Crystal; Symmetry; System; Method; Remark; Result
Ba-doped polar orthorhombic HfO₂ (Pca2₁) with Ba on 3.12% of cation sites and charge-compensating vacancies on 1.56% of O sites; -; (111) film with ε_xx = ε_yy = -2% in the film plane, one Hf₃₁BaO₆₃ SQS supercell, homogeneous reversal, former spacer layers carrying the polarization afterwards and former polar layers acting as spacers; r2SCAN+rVV10; -; "mean anion displacement relative to the cations 0.558 Å; effective charge per anion over the polarization reversal path -1.95 e"
gaseous Hf(tBu)Cl2; -; name: (tert-butyl)dichlorohafnium; ωB97M-V//ωB97X-D3(BJ); not checked against measurements; ionization energy (adiabatic, cation rearranged) 6.49 eV
pair of neutral Cr and Au atoms in vacuum; -; lowest-energy state found, with respect to the isolated atoms; scalar-relativistic LDA; not checked against measurements; "interatomic potential energy U(r) at r = 0.7 Å 730.6 eV; interatomic potential energy U(r) at r = 0.8 Å 420.6 eV; interatomic potential energy U(r) at r = 0.9 Å 251.3 eV; interatomic potential energy U(r) at r = 1 Å 154.0 eV; interatomic potential energy U(r) at r = 1.1 Å 95.84 eV; interatomic potential energy U(r) at r = 1.2 Å 60.54 eV"
CH2CHI adsorbed on Pt(111); -; -; detailed balance with unit sticking on optB88-vdW//rev-vdW-DF2; the same calculation in rev-vdW-DF2 missed its lab check on binding energies; "log10 of the thermal desorption rate constant k_des in s⁻¹ at 200 °C -3.8; log10 of the thermal desorption rate constant k_des in s⁻¹ at 300 °C 0.0; log10 of the thermal desorption rate constant k_des in s⁻¹ at 400 °C 2.6"
cubic IrAl; Pm3̄m, No. 221; phosphorus trapped by the iridium vacancy, P coordinated by 8 Al and 6 Ir, vacancy formation energy included, P referenced to P2 gas and removed Ir to elemental Ir; r2SCAN; "not checked against measurements; the real crystal is probably full of vacancies, unlike this ideal one"; "heat of solution without zero-point correction 2.78 eV; solution energy E_sol including zero-point energy 2.80 eV"
zinc blende ZnO; -; unstrained; r2SCAN+rVV10; -; "average Bader charge per Zn atom 1.28 e; average Bader charge per O atom -1.28 e"
orthorhombic KAu₃Sn₃; Pmmn, No. 59; r²SCAN geometry, a < b < c setting; HSE06 + Boltzmann transport with a constant relaxation time; the same calculation in r2SCAN missed its lab check on Hall coefficients for a constant mean free path; "ordinary Hall effect (OHE) coefficient in a weak a-axis magnetic field at 295 K (negative for electrons) 3.28 ×10⁻¹⁰ m³/C; low-field Hall coefficient R_0 for H ∥ b at T = 295 K -2.07 ×10⁻¹⁰ m³/C; ordinary part of the weak-field Hall coefficient at 295 K for H//c (R_H < 0 if electron-like) -2.85 ×10⁻¹⁰ m³/C; directionally averaged low-field Hall coefficient R_0 at T = 295 K -0.547 ×10⁻¹⁰ m³/C"
Pt5TlSi; P4/mmm; r2SCAN structure; r2SCAN + spin-orbit coupling + Boltzmann transport with a constant mean free path; not checked against measurements; "transverse orbital magnetoresistance Δρ/ρ at Bλ = 100 T nm (averaged over three axes) 1.2 %; transverse orbital magnetoresistance Δρ/ρ at Bλ = 1000 T nm (averaged over three axes) 38 %; longitudinal orbital magnetoresistance Δρ/ρ at Bℓ = 100 T nm, averaged over three axes 0.34 %; longitudinal orbital magnetoresistance Δρ/ρ at Bℓ = 1000 T nm, averaged over three axes 10 %"